Computed values

Hf3Ir in I-42m
functional: r²SCAN
bulk modulus K: 142 GPa

Cr4ZnGaC2 in P-6m2
functional: r²SCAN
bulk modulus K: 135 GPa

ScPd2In4 in P4/mmm
functional: r²SCAN
bulk modulus K: 94 GPa

Rb2NdP5O15 in Cc
functional: r²SCAN
bulk modulus K: 59 GPa

ZnBe3Te4 in I-42m
functional: r²SCAN
bulk modulus K: 57 GPa

Ni3Ga7 in Im-3m
functional: PBEsol
bulk modulus K: 119 GPa

Ni4FeS4 in P4mm
functional: r²SCAN
bulk modulus K: 70 GPa

Nb5Si3 in I4/mcm
functional: r²SCAN
bulk modulus K: 201 GPa

HfB in Cmcm
functional: r²SCAN
bulk modulus K: 203 GPa

L21 Ru2FeSi
functional: PBEsol
bulk modulus K: 266 GPa

La2Bi4O9 in C2
functional: r²SCAN
bulk modulus K: 78 GPa

YbC6 in P63/mmc
functional: r²SCAN
bulk modulus K: 178 GPa

Sr2Au in Pnnm
functional: r²SCAN
bulk modulus K: 23 GPa

AgSnSe2 in I41/amd
functional: r2SCAN+rVV10
bulk modulus K: 71 GPa

Y5As4S in Immm
functional: r²SCAN
bulk modulus K: 84 GPa

Hf6N5 in C2/m
functional: PBEsol
bulk modulus K: 250 GPa